Simulation summary

CdSnSeTe (P4/mmm, #123)
functional: PET-MAD-S 1.6 (machine-learned potential)
remark: without LO-TO splitting
ω_max(Γ): 108 1/cm

hafnium tantalum niobium nitride HfTaNbN3 (P21/m, #11), uniaxial [100] strain of -1.6%
functional: PBEsol
unit-cell edge length a: 5.422 Å
b: 3.102 Å
unit-cell parameter c: 7.669 Å
crystal density: 12.73 g/cc
mean nearest-neighbour distance: 2.171 Å
shortest Ta nearest-neighbour distance: 2.129 Å

Zr2TiSiO8 (I-4m2), +1% biaxial strain in the (001) plane
functional: PBE
total energy per atom referenced to zero strain: 2.119 meV/atom
average in-plane stress (tensile positive): 3.103 GPa

HfZrNb2Se8 (Pmm2), at 7.5 GPa
functional: PBEsol
unit-cell edge length a: 3.407 Å
b: 5.114 Å
unit-cell parameter c: 13.95 Å
crystal density: 7.431 g/cc
mean nearest-neighbour distance: 2.543 Å
avg. NN distance at the Nb site (6 neighbors): 2.572 Å

WS2, sheet, +3.2% uniaxial strain in its plane, at right angles to a shortest lattice vector, other dimensions held
functional: HSE06@PBE
calculated band gap: 1.99 eV

Ag4Se3 (R-3m)
functional: RPBE
remark: doubtful: it includes the strain energy of another functional's geometry
ΔHf: 0.10 eV atom⁻¹

hafnium zirconium oxide Hf3ZrO8 (Amm2, #38), uniaxial [010] strain of -2.4%
functional: PET-OMAD-S (machine-learned potential)
total energy per atom referenced to zero strain: 5.055 meV/atom
longitudinal stress in uniaxial tension (+) or compression (−): -6.234 GPa

Ge8Si7C (Cm, #8), uniaxial [001] strain of -2.4%
functional: GFN1-xTB (tight binding)
density of states N(E) averaged over approximately EF ± 0.4 eV: 0.093 states/eV per atom
total energy per atom referenced to zero strain: 4.330 meV/atom
longitudinal stress in uniaxial tension (+) or compression (−): -2.626 GPa